Calculated properties

Compound  Symmetry  System  Theory  Remark  Axial hyperfine parameter b of ⁹¹Zr (defined by A∥ = a + 2b) [MHz]
monoclinic ZrO2  P21/c  Si on Zr's site, charge -1, spin 1/2, about C1 symmetry, nucleus: Zr with 7 O at 2.04 to 2.28 Å, 3.46 Å from the atom with the most spin  r2SCAN on HSE06 geometries  the isotropic part lacks core polarization; in a test radical the isotropic part was over 25% off the all-electron value  -1.09